Computed values

With ωB97X-D3(BJ), we obtain for gaseous SnEt3Cl⁻ (doublet, anion of: chlorotriethyltin) a Hirshfeld atomic charge of Sn of 0.27 e, a least positive Hirshfeld charge on one ethyl ligand of -0.27 e, a most positive Hirshfeld charge on one ethyl ligand of -0.24 e, a Hirshfeld atomic charge of Cl of -0.50 e, an integrated spin density on the Sn atom (Hirshfeld partitioning) of 0.56 and a lowest Hirshfeld spin population on one ethyl ligand of 0.04.
With DD-r2SCAN, we obtain for nickel replacing gallium (Ni_{Ga}) in β-Ga2O3 (C2/m, monoclinic) (on the Ga site with 6 O neighbours at a mean 2.00 Å, net spin 1 μB at charge 0 and 2 μB at charge -1) (remark: the host also self-traps holes; such values missed their lab check) a vertical emission energy for recombination of a valence band hole with the defect in charge state -1 of 0.93 eV and a vertical hole photoionization energy of the defect in charge state 0 of 3.28 eV.
With DFT-HSE06, we obtain for polar Pca2₁ HfO2 containing Ba on 6.25% of cation sites together with compensating O-site vacancies on 3.12% of O sites (stress-free, one quasi-random Hf30Ba2O62 cell) (remark: not checked against measurements) an ε∞ (mean) of 4.37.
Calculations on a vacuum-separated Hf0.5Zr0.5O2 (-111) slab containing 5 cation layers and constructed from the monoclinic structure (space group P21/c) (Hf and Zr in alternate planes, with 1 × (O added as a peroxide) on each face per 44 Å² cell) with PBEsol on r2SCAN+rVV10 geometries (remark: not checked against measurements) yield a surface energy (mean of both faces, relative to the crystal and free O2 at 0 K) of 1.17 J/m², an energy above the monoclinic bulk (space group P21/c), with O2 referenced to the free molecule at 0 K of 319.8 meV per cation, an energy of the peroxide-bearing film minus that of the bare film and the O2 consumed, per added O of 0.106 eV and a magnitude of the vacuum-level offset between the two faces of 0.02 eV.
With r2SCAN with HSE06 band edges, we obtain for a carbon interstitial (C_{i}) in ordered In0.125Al0.875N (Cm, monoclinic) (an ordered alloy, with the pure elements as reservoirs) (remark: a lower state may be missing; not checked against measurements) a defect formation energy at mid-gap of 5.00 eV and a favored charge state for the Fermi level at the gap center of 1 e.
Calculations on an isolated pair of neutral H and Hf atoms (lowest electronic state found, head-on collision, by centre-of-mass energy) with scalar-relativistic MP2 (remark: not checked against measurements) yield a turning-point distance for a collision energy of 300 eV of 0.3644 Å, a turning-point distance for a collision energy of 1000 eV of 0.221 Å and a turning-point distance for a collision energy of 3000 eV of 0.1273 Å.
Calculations on an F atom (bonded to Xe, and to Si of the surface) of intact adsorbed XeF2 on dried amorphous SiO2, with strained, exposed Si and 1.4 free OH per nm² (coverage 0.69 per nm²) with HSE06 ΔSCF on r2SCAN+rVV10 geometries (remark: not checked against measurements; one small patch, and a learned potential made the glass; the surface is metastable, as it has a lower form; at best metastable, as a reacted form is lower; less sure, as electrons probably drifted into a level that the hole pulls down) yield a F 1s XPS chemical shift referenced to the F atom bonded to Xe in the free XeF2 molecule of 1.58 eV.
With rev-vdW-DF2, we obtain for the transition state for diffusion of H into the stepped Mo(321) surface (the most weakly bound atom of an adsorbed layer of 10.8 H atoms/nm² (6 per cell), with the others left on the surface, between its most stable site up to 2.15 Å deep and that 2.15 to 4.3 Å deep) a max. host atom displacement (combined effect of all H in the cell) of 0.18 Å and an elastic energy stored in the cell's host lattice by all its hydrogen atoms of 0.55 eV.
Calculations on an isolated Ga⁰–Ag⁰ atom pair (lowest electronic state found, head-on collision, by centre-of-mass energy) with scalar-relativistic r2SCAN (remark: not checked against measurements) yield a turning-point distance for a collision energy of 1000 eV of 0.625 Å and a turning-point distance for a collision energy of 3000 eV of 0.4527 Å.
With rev-vdW-DF2//r2SCAN+rVV10, we obtain for the reaction 1/2 S2(g) → S(surface) on Ni(111) slab, initially bare, with S surface coverage of 4.8 atoms per square nanometre (0.62 nm² cell) (remark: r2SCAN+rVV10 missed its lab check; its electronic state is in doubt) an integral reaction energy at this coverage, averaged from zero coverage of -2.79 eV and a ΔEr averaged over the coverage interval starting at 1.6 nm⁻² and ending at this coverage of -2.79 eV.
With HSE06 on r2SCAN geometries, we obtain for an O atom (bonded to 2 In and 2 Zn; 3.64 Å from the defect) at an O vacancy (charge 0; the missing O was bonded to 4 In; nearest metals In at 1.7 Å, In at 2.1 Å, In at 2.2 Å, In at 2.4 Å and Ga at 3.4 Å) in a-InGaZnO (In:Ga:Zn = 3:1:2) (remark: such values missed their lab check; a learned potential made the glass; includes a lasting rearrangement of the glass) a ¹⁷O QCC (C_Q) of 2.35 MHz.
With rev-vdW-DF2, we obtain for an ordered monolayer of the thiol C6H6S (R-SH → RS* + ½ H2, R = phenyl) on bare Ag(111) (3.97 molecules per nm², 2 per cell) (remark: without the metal adatoms that real thiolates bind) a mean number of surface anchoring bonds of 3 per molecule and an average distance from the adsorbate's S to the surface Ag atoms it is bonded to of 2.67 Å.
With r2SCAN+rVV10//rev-vdW-DF2, we obtain for C4* (star) → CCC* + C* on Rh(211) (star-C4: three bare carbon atoms around a fourth) (remark: not checked against measurements; the slab's lower magnetic state isn't used) a surface reaction energy ΔE, each adsorbate in its own cell of -1.38 eV.
Calculations on a random atom in a-InGaZnO4 (low density, 5.53 g/cc) (defect-free) with HSE06 ΔSCF on r2SCAN geometries (remark: not checked against measurements; a learned potential made the glass) yield a ΔEB(Ga 2p) relative to the Ga average in the defect-free film (mean of 16 sites) of 0.01 eV, a Ga 2p BE shift vs. the defect-free film's Ga mean (lowest of 16 sites) of -0.73 eV, a XPS binding-energy shift of Ga 2p from the gallium average in the defect-free film (highest value among 16 sites) of 0.50 eV, an intersite spread in the chemical shift of the Ga 2p photoelectron binding energy (1σ, 16 sites) of 0.31 eV, an average Ga 2p chemical shift for gallium bonded to 4 O (13 sites, relative to the mean gallium binding energy in the defect-free film) of 0.00 eV and an average Ga 2p chemical shift for gallium bonded to 5 O (3 sites, relative to the mean gallium binding energy in the defect-free film) of 0.02 eV.
Calculations on Sn on Ru's site in B2 RuAl (Pm-3m) with DFT-r2SCAN (remark: not checked against measurements) yield a diagonal component of the isotropic elastic dipole tensor, P11 = P22 = P33 (positive for lattice expansion) of 11.7 eV.
With r2SCAN on PBEsol geometries, we obtain for randomly placed Zr vacancies in ZrN (Fm-3m, cubic) (12.0 per 100 lattice sites, or 24% of the Zr sites) an approximate Zr share of the projected DOS at the Fermi level of 76 % and an approximate N share of the projected DOS at the Fermi level of 24 %.
With PBEsol on HSE06 geometries, we obtain for the tin–vacancy pair (Sn_{Si}–V_{Si}) in Si (charge +1, spin 1/2, about C2h symmetry, nucleus: Si with 3 Si at 2.35 to 2.39 Å and 1 Sn at 2.87 Å, with the most spin, mean of 2 alike) (remark: sensitive to the k-mesh) an atomic spin population (Voronoi partitioning) of 0.138 electrons.
Calculations on a C atom (in C3H9Si; bonded to 3 H and Si; C-Si 1.92 Å) of reacted SiMe3(NHSiMe3) (split into C3H10NSi (on Ta) and C3H9Si (on Ta)) on TaN(100) (cubic, clean, distorted) (coverage 0.65 per nm²) with r2SCAN ΔSCF on r2SCAN+rVV10 geometries (remark: not checked against measurements; the thin slab distorts; the surface is metastable, as it has a lower form; the slab is probably too thin, so it may be 0.4 eV off; other products may be lower) yield a core-level C 1s binding-energy shift (relative to C bonded to 3 H and Si in gaseous SiMe3(NHSiMe3), after adding the adsorbate-free surface's work function) of -1.82 eV, an initial-state part of the C 1s shift (relative to C bonded to 3 H and Si in gaseous SiMe3(NHSiMe3), after adding the adsorbate-free surface's work function) of 0.41 eV and a final-state (screening) part of the C 1s shift (relative to C bonded to 3 H and Si in gaseous SiMe3(NHSiMe3), after adding the adsorbate-free surface's work function) of -2.23 eV.
Calculations on the gas-phase dissociative electron attachment e⁻ + AlCl2(OiPr) → AlCl2 + OiPr⁻ with r2SCAN-D4//ωB97X-D3(BJ) (remark: not checked against measurements) yield a thermochemical onset at 0 K of 2.95 eV.
Calculations on YPd (Cmcm, orthorhombic) (averaged over orientations, single crystal with fully diffuse surfaces) with r2SCAN + a Boltzmann size-effect model (remark: not checked against measurements; its bulk resistivity comes from a calculation that missed its lab check) yield a thin-film resistivity at 295 K and 5 nm thickness of 33.0 μΩ·cm, a thin-film resistivity at 295 K and 10 nm thickness of 25.3 μΩ·cm, a thin-film resistivity at 295 K and 20 nm thickness of 21.3 μΩ·cm and a thin-film resistivity at 295 K and 50 nm thickness of 18.9 μΩ·cm.
With scalar-relativistic r2SCAN, we obtain for an isolated C⁰–Tc⁰ atom pair (lowest electronic state found, spin-unrestricted) a number of spin-up minus spin-down electrons with the atoms 0.45 Å apart of 1, a number of spin-up minus spin-down electrons with the atoms 0.5 Å apart of 1, a number of spin-up minus spin-down electrons with the atoms 0.6 Å apart of 1, a number of spin-up minus spin-down electrons with the atoms 0.7 Å apart of 1, a number of spin-up minus spin-down electrons with the atoms 0.8 Å apart of 1 and a number of spin-up minus spin-down electrons with the atoms 0.9 Å apart of 1.
Calculations on a surface Al atom (bonded to 6 Ni and 2 Al, and to O of the adsorbate; 0.2 Å above the adsorbate-free surface's top heavy atom) beside intact adsorbed AlMe2(OiPr) on clean (110) surface of NiAl (coverage 1.08 per nm²) with r2SCAN on r2SCAN+rVV10 geometries yield a ground-state Bader charge of Al of 1.87 e and a Q_Bader of Al (final state, incl. core-hole charge) of 0.54 e.
With DFT-r2SCAN, we obtain for wurtzite Al0.75Sc0.25N containing 12.5 at.% lanthanum relative to total cations (stress-free, one quasi-random Al30Sc12La6N48 cell, single domain) (remark: the same calculation in r2SCAN+rVV10 missed its lab check) a piezoelectric tensor component d33 of 17.2 pm/V, a piezoelectric tensor component d31 of -7.2 pm/V, a piezoelectric tensor component d15 of -5.6 pm/V and a d33,f with in-plane substrate clamping, along c of 9.79 pm/V.
Calculations on gaseous SnF(NH2)3 (name: triamidofluorotin) with ωB97X-D3(BJ) yield a tin–fluorine distance of 1.938 Å, a Sn–N distance (center to ligand) of 1.997 Å, a F-Sn-N bond angle of 108 ° and a θ(N–Sn–N) of 111 °.
With DFT-r2SCAN, we obtain for about 10 Å of melt-quenched TaN sandwiched between fcc Cu(111) contacts (the lowest in energy of 3 small samples, listed from the bottom up, close-packed rows parallel, the two leads aligned) (remark: a learned potential made the glass) a σ_Bader(Cu, bottom) of -3.5 e/nm², a net Bader charge per unit area of the TaN of 5.0 e/nm² and a net sheet charge density of the upper Cu (Bader partitioning) of -1.5 e/nm².
Calculations on gaseous Hf(O)H (name: hydridooxohafnium) with ωB97X-D3(BJ) yield a hafnium–oxygen distance of 1.735 Å, a hafnium–hydrogen distance of 1.864 Å and a H-Hf-O bond angle of 107 °.
Calculations on the loss of H⁺ from the neutral complex [Cu(OH)3(H2O)] to give [Cu(OH)4]⁻ in water with DLPNO-CCSD(T)/CBS//B3LYP-D4 plus ωB97M-V/SMD solvation with no outer waters and a literature proton hydration energy (remark: the same calculation in ωB97M-V/SMD missed its lab check; the method's mean absolute error on like measurements is 4.4 log units; a large T1 diagnostic) yield a pKa (25 °C) of 5.1.
Calculations on the reaction O2* → 2 O* on Al/Sc-terminated Al3Sc(111) with RPBE//rev-vdW-DF2 (remark: it probably has a faster way to split) yield an energy barrier for the surface reaction from the adsorbed initial state of 0.01 eV and an apparent activation energy relative to the gas-phase reactant of -2.85 eV.
Calculations on the complex of RhF5 with CH3F produced in the gas-phase abstraction reaction between RhF6 and CH3 (triplet) with ωB97M-V//ωB97X-D3(BJ) (remark: not checked against measurements) yield a 298 K enthalpy referenced to the isolated reactants of -412.0 kJ mol⁻¹.
Calculations on C trapped at a vacancy of Al in AuAl2 (Fm-3m) (C next to 4 Al and 1 Au, host Au displaced off the lattice sites) with r2SCAN+rVV10 on rescaled r2SCAN geometries (remark: not checked against measurements) yield a binding energy Eb between the vacancy and the C interstitial (zero-point vibrations omitted, positive if binding is favourable) of 1.45 eV and an energy released when the vacancy captures an interstitial C atom (positive if exothermic, with r²SCAN zero-point correction) of 1.46 eV.
With optB88-vdW//rev-vdW-DF2, we obtain for the surface dissociation step CH3CCHC(CH3)O* + * → CH3CCHCCH3* + O* on Al/Ir-terminated IrAl(110) (remark: the same calculation in rev-vdW-DF2 missed its lab check) an energy barrier for the surface reaction from the adsorbed initial state of 0.41 eV.
Calculations on an ordered alloy with Zn on 1 of 8 Al sites in AlN (P63mc, hexagonal) (wurtzite structure, neutral Al7ZnN8 cell of symmetry P3m1, in tension along [0001], other stresses relaxed) with DFT-r2SCAN yield a strain energy at 15% tensile strain of 225.9 meV/atom, a strain energy at 15.6% tensile strain of 242.0 meV/atom and a strain energy at 15.9% tensile strain of 249.9 meV/atom.